## PdNi (Pmmn), ferromagnetic order
revPBE results
density of electronic states g(E) within roughly 0.4 eV on either side of the Fermi level: 1.465 states/eV per atom
near-EF spin polarization: -67.45 %
highest spin moment of any atom: 0.832 μ_B